Calculated properties

## perovskite-type CaTiO3 in which bismuth replaces 4 of the calcium atoms and scandium replaces 4 of the titanium atoms in 8 formula units, disorder modeled by one quasirandom supercell at zero stress
HSE06 on r2SCAN+rVV10 geometries results
remark: not checked against measurements; the perovskite cell's tilts and polarity may come from its cation order
E_form from 0.5 perovskite-type CaTiO3 and 0.5 perovskite-type BiScO3: 103.8 meV per formula unit